Relaxed structures from a DFT study of SiF3 adsorbed on Pt(111)

They can include metastable forms and reference structures, such as a clean host or a free molecule. Learned potentials proposed many of the starting structures, and made any amorphous part.

A slab (F3Pt76Si), relaxed in rev-vdW-DF2 with the first 38 atoms held:
80
Lattice="12.1874 0 0 -6.0937 10.5546 0 0 0 22.5" pbc="T T F"
Pt 0 0 6
Pt 4.811 0.555 6
Pt 9.622 1.111 6
Pt 2.245 1.667 6
Pt 7.056 2.222 6
Pt -0.321 2.777 6
Pt 4.49 3.333 6
Pt 9.301 3.889 6
Pt 1.924 4.444 6
Pt 6.735 5 6
Pt -0.641 5.555 6
Pt 4.169 6.111 6
Pt -3.207 6.666 6
Pt 1.604 7.222 6
Pt 6.414 7.777 6
Pt -0.962 8.333 6
Pt 3.849 8.888 6
Pt -3.528 9.444 6
Pt 1.283 9.999 6
Pt 3.207 0.37 8.283
Pt 8.018 0.926 8.283
Pt 0.641 1.481 8.283
Pt 5.452 2.037 8.283
Pt 10.263 2.592 8.283
Pt 2.886 3.148 8.283
Pt 7.697 3.703 8.283
Pt 0.321 4.259 8.283
Pt 5.132 4.814 8.283
Pt -2.245 5.37 8.283
Pt 2.566 5.925 8.283
Pt 7.377 6.481 8.283
Pt 0 7.036 8.283
Pt 4.811 7.592 8.283
Pt -2.566 8.147 8.283
Pt 2.245 8.703 8.283
Pt -5.132 9.258 8.283
Pt -0.321 9.814 8.283
Pt 4.49 10.369 8.283
Pt 6.415 0.738 10.54
Pt 3.844 1.848 10.54
Pt 8.669 2.399 10.54
Pt 1.285 2.96 10.544
Pt 6.097 3.516 10.539
Pt -1.277 4.064 10.539
Pt 3.532 4.63 10.541
Pt 8.343 5.18 10.541
Pt 0.967 5.739 10.54
Pt 5.778 6.301 10.541
Pt -1.602 6.847 10.54
Pt 3.216 7.411 10.54
Pt -4.167 7.961 10.543
Pt 0.643 8.517 10.54
Pt -1.93 9.628 10.54
Pt 2.891 10.181 10.543
Pt 1.59 0.182 10.568
Pt 11.239 1.281 10.567
Pt 5.464 9.088 10.567
Pt 4.821 0.564 12.833
Pt 9.619 1.125 12.835
Pt 2.263 1.68 12.834
Pt 7.06 2.232 12.831
Pt -0.316 2.798 12.835
Pt 4.5 3.342 12.832
Pt 9.309 3.897 12.833
Pt 1.933 4.453 12.835
Pt 6.744 5.003 12.833
Pt -0.633 5.566 12.832
Pt 4.177 6.117 12.834
Pt -3.199 6.673 12.834
Pt 1.609 7.23 12.831
Pt 6.422 7.772 12.836
Pt -0.951 8.339 12.831
Pt 3.851 8.887 12.835
Pt -3.508 9.447 12.835
Pt 1.29 10.008 12.834
Pt 0.008 0.007 12.992
Si 0.017 0.037 15.272
F 1.481 0.224 15.886
F 11.325 1.224 15.882
F 5.536 9.249 15.917

A slab (F3Pt76Si), relaxed in rev-vdW-DF2 with the first 38 atoms held:
80
Lattice="12.1874 0 0 -6.0937 10.5546 0 0 0 22.5" pbc="T T F"
Pt 0 0 6
Pt 4.811 0.555 6
Pt 9.622 1.111 6
Pt 2.245 1.667 6
Pt 7.056 2.222 6
Pt -0.321 2.777 6
Pt 4.49 3.333 6
Pt 9.301 3.889 6
Pt 1.924 4.444 6
Pt 6.735 5 6
Pt -0.641 5.555 6
Pt 4.169 6.111 6
Pt -3.207 6.666 6
Pt 1.604 7.222 6
Pt 6.414 7.777 6
Pt -0.962 8.333 6
Pt 3.849 8.888 6
Pt -3.528 9.444 6
Pt 1.283 9.999 6
Pt 3.207 0.37 8.283
Pt 8.018 0.926 8.283
Pt 0.641 1.481 8.283
Pt 5.452 2.037 8.283
Pt 10.263 2.592 8.283
Pt 2.886 3.148 8.283
Pt 7.697 3.703 8.283
Pt 0.321 4.259 8.283
Pt 5.132 4.814 8.283
Pt -2.245 5.37 8.283
Pt 2.566 5.925 8.283
Pt 7.377 6.481 8.283
Pt 0 7.036 8.283
Pt 4.811 7.592 8.283
Pt -2.566 8.147 8.283
Pt 2.245 8.703 8.283
Pt -5.132 9.258 8.283
Pt -0.321 9.814 8.283
Pt 4.49 10.369 8.283
Pt 1.609 0.191 10.54
Pt 6.414 0.742 10.543
Pt 11.224 1.298 10.54
Pt 8.651 2.41 10.539
Pt 1.284 2.963 10.543
Pt -1.285 4.074 10.54
Pt 8.331 5.183 10.541
Pt 0.968 5.734 10.541
Pt 5.772 6.295 10.543
Pt -1.603 6.852 10.539
Pt 3.209 7.399 10.54
Pt -4.168 7.965 10.54
Pt 0.643 8.516 10.54
Pt 5.454 9.074 10.54
Pt -1.922 9.637 10.541
Pt 2.886 10.183 10.54
Pt 3.857 1.867 10.568
Pt 6.076 3.518 10.567
Pt 3.538 4.615 10.567
Pt 12.184 -0.001 12.831
Pt 4.81 0.545 12.838
Pt 9.625 1.11 12.831
Pt 2.236 1.657 12.833
Pt 7.068 2.22 12.832
Pt -0.321 2.779 12.834
Pt 9.303 3.89 12.833
Pt 1.916 4.451 12.838
Pt 6.745 5.004 12.837
Pt -0.644 5.558 12.832
Pt 4.165 6.123 12.832
Pt -3.204 6.668 12.832
Pt 1.602 7.224 12.834
Pt 6.416 7.778 12.833
Pt -0.963 8.33 12.832
Pt 3.849 8.892 12.831
Pt -3.528 9.442 12.834
Pt 1.282 9.999 12.834
Pt 4.49 3.334 12.992
Si 4.491 3.335 15.273
F 3.388 2.36 15.896
F 5.887 2.866 15.894
F 4.2 4.776 15.896

A slab (F3Pt76Si), relaxed in rev-vdW-DF2 with the first 38 atoms held:
80
Lattice="12.1874 0 0 -6.0937 10.5546 0 0 0 22.5" pbc="T T F"
Pt 0 0 6
Pt 4.811 0.555 6
Pt 9.622 1.111 6
Pt 2.245 1.667 6
Pt 7.056 2.222 6
Pt -0.321 2.777 6
Pt 4.49 3.333 6
Pt 9.301 3.889 6
Pt 1.924 4.444 6
Pt 6.735 5 6
Pt -0.641 5.555 6
Pt 4.169 6.111 6
Pt -3.207 6.666 6
Pt 1.604 7.222 6
Pt 6.414 7.777 6
Pt -0.962 8.333 6
Pt 3.849 8.888 6
Pt -3.528 9.444 6
Pt 1.283 9.999 6
Pt 3.207 0.37 8.283
Pt 8.018 0.926 8.283
Pt 0.641 1.481 8.283
Pt 5.452 2.037 8.283
Pt 10.263 2.592 8.283
Pt 2.886 3.148 8.283
Pt 7.697 3.703 8.283
Pt 0.321 4.259 8.283
Pt 5.132 4.814 8.283
Pt -2.245 5.37 8.283
Pt 2.566 5.925 8.283
Pt 7.377 6.481 8.283
Pt 0 7.036 8.283
Pt 4.811 7.592 8.283
Pt -2.566 8.147 8.283
Pt 2.245 8.703 8.283
Pt -5.132 9.258 8.283
Pt -0.321 9.814 8.283
Pt 4.49 10.369 8.283
Pt 1.607 0.183 10.539
Pt 6.42 0.73 10.539
Pt 11.229 1.296 10.541
Pt 3.853 1.847 10.541
Pt 8.664 2.405 10.54
Pt 1.288 2.968 10.541
Pt 6.095 3.514 10.54
Pt -1.274 4.077 10.54
Pt 3.53 4.628 10.543
Pt 8.341 5.183 10.54
Pt 5.768 6.295 10.539
Pt -1.598 6.848 10.543
Pt -4.168 7.959 10.54
Pt 5.448 9.069 10.54
Pt -1.915 9.62 10.54
Pt 2.889 10.181 10.544
Pt 0.974 5.754 10.566
Pt 3.194 7.404 10.568
Pt 0.655 8.501 10.568
Pt 0.01 0.007 12.832
Pt 4.817 0.564 12.833
Pt 9.63 1.119 12.834
Pt 2.253 1.67 12.833
Pt 7.064 2.233 12.832
Pt -0.313 2.782 12.834
Pt 4.497 3.339 12.833
Pt 9.306 3.895 12.831
Pt 1.931 4.44 12.838
Pt 6.747 5.005 12.831
Pt -0.64 5.553 12.832
Pt 4.19 6.114 12.833
Pt -3.199 6.674 12.833
Pt 6.426 7.785 12.833
Pt -0.963 8.346 12.838
Pt 3.866 8.9 12.837
Pt -3.523 9.453 12.832
Pt 1.287 10.02 12.833
Pt 1.612 7.229 12.992
Si 1.614 7.232 15.272
F 0.493 6.281 15.898
F 3.001 6.738 15.894
F 1.35 8.681 15.892

A slab (F3Pt76Si), relaxed in rev-vdW-DF2 with the first 38 atoms held:
80
Lattice="12.1874 0 0 -6.0937 10.5546 0 0 0 22.5" pbc="T T F"
Pt 0 0 6
Pt 4.811 0.555 6
Pt 9.622 1.111 6
Pt 2.245 1.667 6
Pt 7.056 2.222 6
Pt -0.321 2.777 6
Pt 4.49 3.333 6
Pt 9.301 3.889 6
Pt 1.924 4.444 6
Pt 6.735 5 6
Pt -0.641 5.555 6
Pt 4.169 6.111 6
Pt -3.207 6.666 6
Pt 1.604 7.222 6
Pt 6.414 7.777 6
Pt -0.962 8.333 6
Pt 3.849 8.888 6
Pt -3.528 9.444 6
Pt 1.283 9.999 6
Pt 3.207 0.37 8.283
Pt 8.018 0.926 8.283
Pt 0.641 1.481 8.283
Pt 5.452 2.037 8.283
Pt 10.263 2.592 8.283
Pt 2.886 3.148 8.283
Pt 7.697 3.703 8.283
Pt 0.321 4.259 8.283
Pt 5.132 4.814 8.283
Pt -2.245 5.37 8.283
Pt 2.566 5.925 8.283
Pt 7.377 6.481 8.283
Pt 0 7.036 8.283
Pt 4.811 7.592 8.283
Pt -2.566 8.147 8.283
Pt 2.245 8.703 8.283
Pt -5.132 9.258 8.283
Pt -0.321 9.814 8.283
Pt 4.49 10.369 8.283
Pt 6.415 0.738 10.54
Pt 3.844 1.848 10.54
Pt 8.669 2.398 10.54
Pt 1.285 2.96 10.544
Pt 6.097 3.516 10.539
Pt -1.278 4.063 10.539
Pt 3.532 4.629 10.541
Pt 8.343 5.179 10.541
Pt 0.966 5.739 10.54
Pt 5.778 6.301 10.541
Pt -1.602 6.847 10.54
Pt 3.216 7.41 10.54
Pt -4.167 7.961 10.543
Pt 0.643 8.516 10.54
Pt -1.93 9.628 10.539
Pt 2.892 10.181 10.543
Pt 1.59 0.182 10.568
Pt 11.239 1.28 10.568
Pt 5.464 9.087 10.566
Pt 4.822 0.563 12.833
Pt 9.621 1.124 12.838
Pt 2.262 1.678 12.837
Pt 7.061 2.231 12.832
Pt -0.317 2.798 12.833
Pt 4.5 3.34 12.832
Pt 9.307 3.896 12.833
Pt 1.933 4.452 12.834
Pt 6.743 5.003 12.833
Pt -0.634 5.566 12.832
Pt 4.177 6.115 12.834
Pt -3.2 6.672 12.833
Pt 1.609 7.228 12.831
Pt 6.421 7.773 12.838
Pt -0.951 8.338 12.831
Pt 3.85 8.886 12.832
Pt -3.507 9.447 12.833
Pt 1.291 10.007 12.833
Pt 0.008 0.007 12.992
Si 0.011 0.009 15.272
F -0.313 1.445 15.893
F 5.026 9.565 15.898
F -4.676 10.129 15.893

A slab (F3Pt76Si), relaxed in rev-vdW-DF2 with the first 38 atoms held:
80
Lattice="12.1874 0 0 -6.0937 10.5546 0 0 0 22.5" pbc="T T F"
Pt 0 0 6
Pt 4.811 0.555 6
Pt 9.622 1.111 6
Pt 2.245 1.667 6
Pt 7.056 2.222 6
Pt -0.321 2.777 6
Pt 4.49 3.333 6
Pt 9.301 3.889 6
Pt 1.924 4.444 6
Pt 6.735 5 6
Pt -0.641 5.555 6
Pt 4.169 6.111 6
Pt -3.207 6.666 6
Pt 1.604 7.222 6
Pt 6.414 7.777 6
Pt -0.962 8.333 6
Pt 3.849 8.888 6
Pt -3.528 9.444 6
Pt 1.283 9.999 6
Pt 3.207 0.37 8.283
Pt 8.018 0.926 8.283
Pt 0.641 1.481 8.283
Pt 5.452 2.037 8.283
Pt 10.263 2.592 8.283
Pt 2.886 3.148 8.283
Pt 7.697 3.703 8.283
Pt 0.321 4.259 8.283
Pt 5.132 4.814 8.283
Pt -2.245 5.37 8.283
Pt 2.566 5.925 8.283
Pt 7.377 6.481 8.283
Pt 0 7.036 8.283
Pt 4.811 7.592 8.283
Pt -2.566 8.147 8.283
Pt 2.245 8.703 8.283
Pt -5.132 9.258 8.283
Pt -0.321 9.814 8.283
Pt 4.49 10.369 8.283
Pt 1.605 0.184 10.54
Pt 11.22 1.296 10.539
Pt 3.854 1.849 10.543
Pt 1.284 2.96 10.54
Pt -1.287 4.07 10.54
Pt 3.537 4.621 10.54
Pt 8.341 5.182 10.544
Pt 0.966 5.738 10.539
Pt 5.779 6.286 10.539
Pt -1.599 6.852 10.541
Pt 3.211 7.402 10.541
Pt -4.165 7.961 10.54
Pt 0.647 8.523 10.541
Pt 5.454 9.07 10.54
Pt -1.915 9.632 10.54
Pt 2.889 10.183 10.543
Pt 6.426 0.755 10.566
Pt 8.646 2.405 10.568
Pt 6.107 3.502 10.568
Pt 0.012 0.006 12.831
Pt 4.813 0.554 12.832
Pt 9.643 1.115 12.833
Pt 2.253 1.675 12.833
Pt -0.309 2.786 12.833
Pt 4.49 3.347 12.838
Pt 9.319 3.901 12.837
Pt 1.93 4.454 12.832
Pt 6.74 5.021 12.833
Pt -0.631 5.563 12.832
Pt 4.176 6.119 12.833
Pt -3.198 6.675 12.834
Pt 1.612 7.226 12.833
Pt 6.423 7.789 12.832
Pt -0.954 8.338 12.834
Pt 3.857 8.895 12.833
Pt -3.522 9.451 12.831
Pt 1.29 9.995 12.838
Pt 7.064 2.23 12.992
Si 7.07 2.234 15.272
F 5.978 1.25 15.899
F 8.471 1.782 15.893
F 6.764 3.675 15.892
